Sr2La2SiTe2Se [R-3m] by r2SCAN+rVV10 -> shear modulus 31 GPa, Young's modulus 76 GPa
rhombohedral GaAlGe2TeSe [R3m] by r2SCAN+rVV10 -> shear modulus 23 GPa, Young's modulus 56 GPa
Na2Ga4Th4N5 [P-3m1] by r2SCAN+rVV10 -> shear modulus 21 GPa, Young's modulus 55 GPa
monoclinic CuCr2O6(OH)2 [P21/c] by r2SCAN+U+rVV10 -> shear modulus 18 GPa, Young's modulus 45 GPa
Fe5CoGe6 [P2/m] by r²SCAN -> shear modulus 73 GPa, Young's modulus 183 GPa
monoclinic Li3Ag2AuGa4Al2O12 [C2/m] by r²SCAN -> shear modulus 68 GPa, Young's modulus 178 GPa
Ca2ZnAs2 [Cmc21] by r2SCAN+rVV10 -> shear modulus 34 GPa, Young's modulus 85 GPa
CoGaAl2 [P42/mnm] by r2SCAN+rVV10 -> shear modulus 74 GPa, Young's modulus 185 GPa
Ti2Sb3S4 [P21/m] by r2SCAN+D4 -> shear modulus 14 GPa, Young's modulus 36 GPa
tetragonal W24Mo3TcGeAs [P4mm] by r²SCAN -> shear modulus 151 GPa, Young's modulus 382 GPa
trigonal Ba23HgSb8(BO3)8 [P3m1] by r²SCAN -> shear modulus 24 GPa, Young's modulus 61 GPa
triclinic RbNb4O10 [P-1] by r²SCAN -> shear modulus 22 GPa, Young's modulus 55 GPa
trigonal LiInSeS [P-3m1] by r2SCAN+rVV10 -> shear modulus 15 GPa, Young's modulus 39 GPa
triclinic ZnNiB2O5 [P-1] by GGA-PBEsol -> shear modulus 47 GPa, Young's modulus 127 GPa
trigonal Si2HCl [P3m1] by r²SCAN -> shear modulus 13 GPa, Young's modulus 33 GPa
monoclinic Zr(TeO3)2 [P21/c] by r²SCAN -> shear modulus 21 GPa, Young's modulus 52 GPa